Q: What does r2SCAN give for the (30-1) N6Tb5Zr surface in C2/m?
A: The work function is 2.03 eV.

Task: estimate the r2SCAN result for the (041) RuSi2Y surface in Cmcm.
Answer: work function 4.39 eV

Q: What does r2SCAN give for the (111) Ni10SiV3 surface in C2/m?
A: The work function is 4.94 eV.

Q: What does r2SCAN give for the (0001) OTi3 surface in P-31c?
A: The work function is 4.58 eV.

Task: estimate the r2SCAN result for the (121) AlMnZr surface in Imma.
Answer: work function 4.06 eV

Q: What does r2SCAN give for the (131) B3ScW surface in Cmcm?
A: The work function is 4.18 eV.

Task: estimate the r2SCAN result for the (021) Ge2Y surface in Cmcm.
Answer: work function 4.14 eV

Q: What does r2SCAN+rVV10 give for the (001) Ag2SbSm5 surface in I4/mcm?
A: The work function is 3.54 eV.